Simulation summary

Task: estimate the HSE06 result for an interstitial iron atom (Fe_i) in wurtzite GaN (charge +3, 5 unpaired electrons).
Answer: distance from Fe to N (the 4th to 6th nearest N) 2.54 Å and stretching force constant between Fe and N (the 4th to 6th nearest N) -1.3 eV/Å²